Calculated properties

According to PBEsol, a neutral Ti-on-Ni antisite defect (TiNi) in TiCo₂Ni [No. 123] (32-atom supercell) has a density of states N(E) averaged over approximately EF ± 0.4 eV of 0.995 states/eV per atom, a spin polarization near EF of -30.78 %, a total spin magnetic moment of the cell of 8.302 Bohr magnetons and a largest on-site spin moment of 0.619 Bohr magnetons.